First-principles data

DFT-HSE06 predicts that N on O's site near the interface of amorphous HfO2 on amorphous InGaZn4O7 (1.9 Å into the amorphous InGaZn4O7 from interface 2, at a site bonded to 1 Ga + 1 In + 2 Zn) (remark: one site in one model; this method missed its lab check) has a 14N isotropic hyperfine interaction at the main spin-bearing atom, charge state 0 of 30.7 MHz.

DFT-HSE06 predicts that near-interface N_O in an a-SiO2/a-InGaZnO4 stack (distance to interface 1 = 0.8 Å, in a-InGaZnO4, nearest neighbors 1 × Ga, 1 × In, 1 × Si) (remark: one site in one model; this method missed its lab check) has a 14N isotropic hyperfine interaction at the main spin-bearing atom, charge state +4 of 56.9 MHz.

DFT-HSE06 gives a Ga vacancy near the interface between SiO2 and GaN(1-100) (d = 6.2 Å from interface 2 into GaN, NN: 4 N) (remark: one site in one model; this method missed its lab check) a 14N isotropic hyperfine interaction at the main spin-bearing atom, charge state -2 of 40.0 MHz.

DFT-HSE06 gives an N dangling bond (backed by three Ga) with Se in place of the N near the interface of Si3N4 on the polar faces of Al0.25Ga0.75N (1.0 Å into the Al0.25Ga0.75N from interface 2, the N face, (000-1), of Al0.25Ga0.75N against Si3N4) (remark: one site in one model; this method missed its lab check) a 14N isotropic hyperfine interaction at the main spin-bearing atom, charge state +1 of 49.7 MHz.

DFT-HSE06 gives substitutional nitrogen (N_O) with additional hydrogen near the a-Al2O3/a-InGaZn4O7 heterointerface (a-InGaZn4O7 side of interface 1, d = 2.2 Å) (remark: one site in one model; the passivant doesn't stay bonded at the defect; this method missed its lab check) a 14N isotropic hyperfine interaction at the main spin-bearing atom, charge state +4 of 19.3 MHz.